Computed values

1. (111) surface of TiN with a full oxygen overlayer where the next nitrogen layer would lie and hydrogen on every third oxygen atom, N atom (in C6H20N3Sn, which has no bond to the surface; bonded to H, 2 C and Sn; donating an H bond to O; one of 2 alike) of reacted Sn(NMe2)4 (split into C6H20N3Sn (with H2 from the slab, with no bond to the surface) and C2H7N (with H from the slab, with no bond to the surface)), coverage 1.08 per nm²: r²SCAN ΔSCF on r²SCAN+rVV10 geometries (remark: not checked against measurements; an idealized termination; other products may be lower) ΔE_initial(N 1s) relative to N bonded to 2 C and Sn in Sn(NMe₂)₄(g), after adding the work function Φ of the adsorbate-free surface 1.29 eV